{"compound": "In3GaSbAs3", "space_group": "#38", "method": "DFT (PBEsol)", "compression modulus [GPa]": 54}
{"compound": "LiAlS2O8", "space_group": "#12", "method": "DFT (PBEsol)", "compression modulus [GPa]": 40}